Simulation summary

HSE06 run on Ti6V6Mn2Cu (Fmmm) (remark: doubtful: it includes the strain energy of another functional's geometry) finished: energy of mixing from Ti2V2Mn and Ti2V2Cu in the I4/mmm structure = 18.73 meV/atom